DFT results

wurtzite GaN [P63mc, hexagonal], In–Ca complex (In_Ga–Ca_Ga), charge 0, spin 1/2, about C1 symmetry, nucleus: Ga with 4 N at 1.92 to 1.95 Å, 1.95 Å from the atom with the most spin
functional: r2SCAN on HSE06 geometries
remark: the isotropic part lacks core polarization; in a test radical the isotropic part was over 25% off the all-electron value
isotropic ⁶⁹Ga hyperfine coupling a: -90.0 MHz
axial ⁶⁹Ga hyperfine coupling b (A∥ = a + 2b): 2.06 MHz